Calculated properties

formula, space group, functional, average voltage vs. Li down to 0.05 V [V], capacity for lithium uptake on discharge to 0.05 V [mAh/g], volume expansion on discharge to 0.05 V vs. Li metal [%]
MnFeP₂, No. 26, r²SCAN, 0.73, 931, 204